tetragonal ScTi₂Pt₉ (P4/mmm, No. 123)
functional: LAK
density of states N(E) averaged over approximately EF ± 0.4 eV: 0.373 states/eV per atom

Cu2InAlTe4 (I-42m)
functional: r2SCAN
remark: doubtful
electron effective mass: 0.10 m₀

monoclinic Sn₂PtS₄Se₂ (Cm, No. 8), nanosheet, 2-layer stack
functional: HSE06+D3
calculated energy gap: 1.81 eV

Rb3NiO2 (P41212)
functional: B1WC
calculated max. energy gap near EF: 2.221 eV
calculated E_gap (HOMO-LUMO): 2.221 eV
largest on-site spin moment: 0.875 μB

monoclinic WGeAs(010) (C2/m, No. 12), thickness t = 4.9 Å
functional: r2SCAN
γ_surf: 1.71 J m⁻²

In3AlN3As (Pm), C substituting for As, 1 in 4
functional: PBEsol
remark: doubtful: the cells may differ in a second way, such as a distortion that only some of them made, so their differences needn't come from the stated change
density of states N(E) averaged over approximately EF ± 0.4 eV: 0.077 states/eV per atom

MgZr, (001) film, about 10 Å thick ({100} on the underlying cubic axes), with Zn for the outermost Mg
functional: EV93
WF: 3.25 eV

Sc3S4 (P-1)
functional: r2SCAN
density of states N(E) averaged over approximately EF ± 0.4 eV: 0.304 states/eV per atom

rhombohedral Ca₄PdAu₂Ag (R3̄m, No. 166), neutral missing gold atom (v_Au), 32 atoms per supercell
functional: r2SCAN
density of states N(E) averaged over approximately EF ± 0.4 eV: 0.545 states/eV per atom

monoclinic MgSc₂ZrO (P2/m, No. 10), fluorine-on-oxygen substitution (F_O), substitution level 1/6
functional: PBEsol
density of states N(E) averaged over approximately EF ± 0.4 eV: 0.666 states/eV per atom

monoclinic MgSn₄ZnO₆ (Cm, No. 8), nanosheet, 1-layer slab
functional: MS0
remark: doubtful
electron affinity (EA): 2.64 eV

brookite (titanium(IV) oxide), (010) face, thickness t = 9.2 Å
functional: HSE06
calculated energy gap: 4.13 eV
experiment: bulk TiO2 (brookite, Pbca): band gap 3.1 eV